Simulation summary

YScBrCl₂ (C2/m); r2SCAN+rVV10; electron mass (along b): 1.2 m_e; electron mass (at 5° from c): 2.3 m_e; electron mass (at 5° from the normal to the bc plane): 5.1 m_e
zirconium titanium platinum antimonide ZrTi₂Pt₄Sb₄ (I4̄2m); r²SCAN; electron mass (in the ab plane): 1.7 m_e; electron mass (along c): 0.53 m_e
sodium rhodium iridium sulfide Na₄Rh₃IrS₈ (R3̄m); r²SCAN; electron mass (in the ab plane): 0.40 m_e; electron mass (along c): 0.73 m_e
cesium potassium indium bromide CsK₂In₃Br₆ (C2/m); r2SCAN+rVV10; electron mass (at 17° from the normal to the bc plane): 0.46 m_e; electron mass (at 17° from c): 0.61 m_e; electron mass (along b): 0.98 m_e